## Rh3MnSc2 (P-3m1)
r²SCAN results
magnetization: 0.57 T
spin polarisation P(EF): 6 %

## Ga10Pb3GeO20 (C2/m)
r²SCAN results
single-crystal elastic constant C11: 162 GPa
single-crystal elastic constant C12: 73.3 GPa
single-crystal elastic constant C13: 75.8 GPa
single-crystal elastic constant C22: 189 GPa
single-crystal elastic constant C23: 84.1 GPa
single-crystal elastic constant C33: 187 GPa